DFT results

[r2SCAN-L] orthorhombic MoZrSi [Fmmm, orthorhombic]: DOS within ~0.4 eV of E_F = 0.560 states/eV per atom
[r2SCAN] trigonal Sc₂C [P3̄m1, trigonal]: DOS within ~0.4 eV of E_F = 0.737 states/eV per atom
[PBEsol] monoclinic In₄Ba₃Ge₂ [C2/m, monoclinic], Inᵢ (q = 0) defect, 27-atom host supercell: DOS within ~0.4 eV of E_F = 0.438 states/eV per atom
[PBEsol] Zr6PdBi2 [P31m]: DOS within ~0.4 eV of E_F = 0.773 states/eV per atom
[PBEsol] Ca3Pt4Si2 [C2/m], neutral Pt vacancy (3-fold site), 27-atom cell: DOS within ~0.4 eV of E_F = 0.488 states/eV per atom
[HSE06] cubic TaCs₂Br₆ [Fm3̄m, cubic], V_{Ta} (q = 0) defect, 36-atom host supercell: DOS within ~0.4 eV of E_F = 0.424 states/eV per atom
[r2SCAN+SOC] monoclinic AgFrF₅ [C2/m, monoclinic], V_{F} (q = 0) defect (site 2 of 3), 28-atom host supercell (remark: doubtful): DOS within ~0.4 eV of E_F = 0.193 states/eV per atom
[AM05] Mg4YAg [Pmma], Zn substituting for Mg (next to 2 Ag, 8 Mg and 2 Y), 1 in 16: DOS within ~0.4 eV of E_F = 0.498 states/eV per atom
[HISS] monoclinic NiCoFeB₃ [Cm, monoclinic], V_{Ni} (q = 0) defect (site 1 of 2), 36-atom host supercell: DOS within ~0.4 eV of E_F = 0.148 states/eV per atom, electron spin polarization in an energy window around E_F = 17.77 %, total magnetization of the cell = 18.09 Bohr magnetons, highest spin magnetic moment among all atomic sites = 2.490 Bohr magnetons
[PBEsol] WCrFeAl [F-43m], neutral Al-on-W antisite, 32-atom cell: DOS within ~0.4 eV of E_F = 0.879 states/eV per atom, electron spin polarization in an energy window around E_F = -50.68 %, total magnetization of the cell = 10.73 Bohr magnetons, highest spin magnetic moment among all atomic sites = 1.470 Bohr magnetons
[r2SCAN+D3(BJ)+SOC] monoclinic Ga₄Pd₈Y [C2/m, monoclinic]: DOS within ~0.4 eV of E_F = 0.390 states/eV per atom
[PBEsol] orthorhombic GaMg₃ [Pmmn, orthorhombic], Sn_{Ga} defect, 1-in-8 replacement: DOS within ~0.4 eV of E_F = 0.423 states/eV per atom
[MS1] hexagonal InSc₄N₃ [P6₃/mmc, hexagonal]: DOS within ~0.4 eV of E_F = 0.240 states/eV per atom
[r2SCAN] V4MoRh5 [P4/mmm]: DOS within ~0.4 eV of E_F = 0.963 states/eV per atom
[r2SCAN+SOC] orthorhombic ordered NbPd₂In₀.₅Ga₀.₅ [Pmmm, orthorhombic]: DOS within ~0.4 eV of E_F = 0.622 states/eV per atom
[PBEsol] SnSiGe2 [R3m]: DOS within ~0.4 eV of E_F = 0.087 states/eV per atom